Calculated properties

* hafnium disilicide (Cmcm), cleavage along the (001) plane, C49 structure, axes c < a < b, cut between atomic planes 1.82 Å apart, with Hf and Si outermost on both sides: DFT (r2SCAN) traction at a rigid opening displacement of 1.05 Å 16.0 GPa, traction at a rigid opening displacement of 1.4 Å 8.28 GPa, traction at a rigid opening displacement of 1.9 Å 3.80 GPa, traction at a rigid opening displacement of 2.6 Å 1.85 GPa, traction at a rigid opening displacement of 3.6 Å 0.71 GPa
* indium metal (I4/mmm), cleavage along the (100) plane, body-centred tetragonal structure, cut between atomic planes 1.61 Å apart: DFT (r2SCAN) (remark: in r2SCAN the structure is unstable, or nearly so, even before it's strained) traction at a rigid opening displacement of 0.15 Å 2.20 GPa, traction at a rigid opening displacement of 0.3 Å 3.33 GPa, traction at a rigid opening displacement of 0.45 Å 3.84 GPa, traction at a rigid opening displacement of 0.56 Å 3.94 GPa, traction at a rigid opening displacement of 0.6 Å 3.92 GPa, traction at a rigid opening displacement of 0.8 Å 3.82 GPa
* Cu (Fm-3m), cleavage through a sheet of interstitial O in the (111) plane, 4.52 O per nm² or 1 per 4 primitive cells of the plane, neutral cell, cut between atomic planes 2.06 Å apart: DFT (r2SCAN) traction at a rigid opening displacement of 2.2 Å 2.39 GPa
* nickel monoaluminide (Pm-3m), cleavage along the (211) plane, cut between atomic planes 1.17 Å apart, with Ni and Al outermost on both sides: DFT (r2SCAN) traction at a rigid opening displacement of 0.15 Å 15.3 GPa, traction at a rigid opening displacement of 0.3 Å 24.4 GPa, traction at a rigid opening displacement of 0.45 Å 28.0 GPa, traction at a rigid opening displacement of 0.6 Å 28.9 GPa, traction at a rigid opening displacement of 0.8 Å 27.6 GPa, traction at a rigid opening displacement of 1.05 Å 23.4 GPa
* elemental rhodium (Fm-3m), (111) cleavage through a layer of substitutional Be on Rh sites, 4.0 Be per nm² or 1 per 4 primitive cells of the plane, neutral cell, cut between atomic planes 2.19 Å apart: DFT (r2SCAN) traction at a rigid opening displacement of 0.25 Å 28.6 GPa, traction at a rigid opening displacement of 0.45 Å 34.3 GPa, traction at a rigid opening displacement of 0.65 Å 32.7 GPa, traction at a rigid opening displacement of 0.9 Å 27.0 GPa, traction at a rigid opening displacement of 1.4 Å 15.3 GPa, traction at a rigid opening displacement of 2.2 Å 5.07 GPa
* aluminium (Fm-3m), (111) cleavage through a layer of substitutional Cr on Al sites, 3.63 Cr per nm² or 1 per 4 primitive cells of the plane, neutral cell, cut between atomic planes 2.30 Å apart: DFT (r2SCAN) traction at a rigid opening displacement of 2.2 Å 2.50 GPa
* TiO2 (P42/mnm), cleavage on the (110) plane, rutile-type structure, cut between atomic planes 0.71 Å apart, with O outermost on both sides: DFT (r2SCAN) traction at a rigid opening displacement of 0.15 Å 18.1 GPa, traction at a rigid opening displacement of 0.3 Å 24.9 GPa, traction at a rigid opening displacement of 0.45 Å 26.0 GPa, traction at a rigid opening displacement of 0.6 Å 24.4 GPa, traction at a rigid opening displacement of 0.8 Å 20.5 GPa, traction at a rigid opening displacement of 1.05 Å 15.4 GPa
* beryllium (P63/mmc), cleavage along the (0001) plane, cut between atomic planes 1.78 Å apart: DFT (r2SCAN) traction at a rigid opening displacement of 1.05 Å 15.9 GPa, traction at a rigid opening displacement of 1.4 Å 6.84 GPa, traction at a rigid opening displacement of 1.9 Å 2.57 GPa, traction at a rigid opening displacement of 2.6 Å 1.11 GPa, traction at a rigid opening displacement of 3.6 Å 0.38 GPa
* cobalt metal (P63/mmc), (0001) cleavage through a layer of substitutional Mg on Co sites, 4.78 Mg per nm² or 1 per 4 primitive cells of the plane, neutral cell, cut between atomic planes 1.98 Å apart: DFT (PBEsol) traction at a rigid opening displacement of 2.2 Å 5.82 GPa
* gold dialuminide (Fm-3m), cleavage along the (110) plane, fluorite-type structure, cut between atomic planes 2.12 Å apart, with Au and Al outermost on both sides: DFT (r2SCAN) traction at a rigid opening displacement of 1.4 Å 9.74 GPa, traction at a rigid opening displacement of 1.9 Å 4.38 GPa, traction at a rigid opening displacement of 2.6 Å 1.56 GPa, traction at a rigid opening displacement of 3.6 Å 0.41 GPa
* boron nitride (P63/mmc), cleavage along the (10-10) plane, layered hexagonal structure, cut between atomic planes 1.44 Å apart, with B and N outermost on both sides: r²SCAN+rVV10 traction at a rigid opening displacement of 1.4 Å 38.8 GPa, traction at a rigid opening displacement of 1.9 Å 16.9 GPa, traction at a rigid opening displacement of 2.6 Å 5.28 GPa, traction at a rigid opening displacement of 3.6 Å 0.97 GPa
* elemental ruthenium (P63/mmc), (0001) cleavage through a layer of substitutional Sc on Ru sites, 3.95 Sc per nm² or 1 per 4 primitive cells of the plane, neutral cell, cut between atomic planes 2.13 Å apart: DFT (r2SCAN) traction at a rigid opening displacement of 0.25 Å 27.6 GPa, traction at a rigid opening displacement of 0.45 Å 34.2 GPa, traction at a rigid opening displacement of 0.57 Å 35.0 GPa, traction at a rigid opening displacement of 0.65 Å 34.7 GPa, traction at a rigid opening displacement of 0.9 Å 31.2 GPa, traction at a rigid opening displacement of 1.4 Å 20.4 GPa
* platinum (Fm-3m), (111) cleavage through a layer of substitutional Ru on Pt sites, 3.72 Ru per nm² or 1 per 4 primitive cells of the plane, neutral cell, cut between atomic planes 2.27 Å apart: DFT (r2SCAN) (remark: a lower, probably false magnetic state was set aside) traction at a rigid opening displacement of 0.25 Å 25.5 GPa, traction at a rigid opening displacement of 0.45 Å 30.1 GPa, traction at a rigid opening displacement of 0.65 Å 28.1 GPa, traction at a rigid opening displacement of 0.9 Å 22.4 GPa, traction at a rigid opening displacement of 1.4 Å 11.8 GPa, traction at a rigid opening displacement of 2.2 Å 3.62 GPa
* CdTe (F-43m), cleavage on the (111) plane, cut between atomic planes 2.84 Å apart, with Cd outermost on one side and Te on the other: DFT (r2SCAN) traction at a rigid opening displacement of 1.05 Å 7.04 GPa, traction at a rigid opening displacement of 1.4 Å 5.66 GPa, traction at a rigid opening displacement of 1.9 Å 3.70 GPa, traction at a rigid opening displacement of 2.6 Å 1.73 GPa, traction at a rigid opening displacement of 3.6 Å 0.64 GPa
* RhAl (Pm-3m), cleavage on the (100) plane, cut between atomic planes 1.49 Å apart, with Al outermost on one side and Rh on the other: DFT (r2SCAN) (remark: r2SCAN probably overstates the clean faces' magnetism) traction at a rigid opening displacement of 1.05 Å 30.5 GPa, traction at a rigid opening displacement of 1.4 Å 23.8 GPa, traction at a rigid opening displacement of 1.9 Å 15.5 GPa, traction at a rigid opening displacement of 2.6 Å 8.09 GPa, traction at a rigid opening displacement of 3.6 Å 2.34 GPa
* AlN (P63mc), cleavage through a sheet of interstitial H in the (10-10) plane, wurtzite structure, 1.62 H per nm² or 1 per 4 primitive cells of the plane, neutral cell, cut between atomic planes 1.79 Å apart, with Al and N outermost on both sides: DFT (r2SCAN) traction at a rigid opening displacement of 0.25 Å 36.9 GPa, traction at a rigid opening displacement of 0.45 Å 43.0 GPa, traction at a rigid opening displacement of 0.65 Å 40.6 GPa, traction at a rigid opening displacement of 0.9 Å 33.5 GPa, traction at a rigid opening displacement of 1.4 Å 18.5 GPa, traction at a rigid opening displacement of 2.2 Å 5.76 GPa
* Si (Fd-3m), cleavage on the (111) plane, cut between atomic planes 2.36 Å apart: DFT (r2SCAN) traction at a rigid opening displacement of 0.15 Å 12.4 GPa, traction at a rigid opening displacement of 0.3 Å 18.8 GPa, traction at a rigid opening displacement of 0.45 Å 21.6 GPa, traction at a rigid opening displacement of 0.6 Å 22.3 GPa, traction at a rigid opening displacement of 0.8 Å 21.4 GPa, traction at a rigid opening displacement of 1.05 Å 19.0 GPa
* molybdenum (Im-3m), cleavage along the (211) plane, cut between atomic planes 1.29 Å apart: DFT (r2SCAN) traction at a rigid opening displacement of 0.15 Å 19.5 GPa, traction at a rigid opening displacement of 0.3 Å 31.0 GPa, traction at a rigid opening displacement of 0.45 Å 37.0 GPa, traction at a rigid opening displacement of 0.6 Å 39.3 GPa, traction at a rigid opening displacement of 0.66 Å 39.5 GPa, traction at a rigid opening displacement of 0.8 Å 38.6 GPa